First-principles data

In experiments on Fe2P (P-62m), the formation enthalpy is -39 kcal/mol (298 K). SCAN+rVV10 predicts that Fe2P (space group I4/mcm, tetragonal) has a formation energy of -0.19 eV/atom.
GGA-PBEsol predicts that NpN2 (space group Fm-3m, cubic) (remark: doubtful) has a formation energy of -1.01 eV/atom.
PET-OMat-S (machine-learned potential) gives Ge3As2Sb (space group C2/m, monoclinic) (remark: doubtful: it includes the strain energy of another functional's geometry) a formation energy of 0.03 eV/atom.
r²SCAN gives SnNi3Au3In3 (space group P3m1) a formation energy of -0.04 eV/atom.
HSE predicts that Ti3HfNb2GeSi2 (space group Amm2, orthorhombic) (remark: doubtful: it includes the strain energy of another functional's geometry) has a formation energy of -0.77 eV/atom.
r²SCAN gives MoSn2S3Se3 (space group R3, rhombohedral) (remark: doubtful: it includes the strain energy of another functional's geometry) a formation energy of -0.46 eV/atom.
r²SCAN predicts that Co3Ga2Zn2 (space group R-3m, rhombohedral) has a formation energy of 0.00 eV/atom.
PET-OMat-S (machine-learned potential) gives W3Cr2 (space group P4/mmm, tetragonal) a formation energy of 0.05 eV/atom.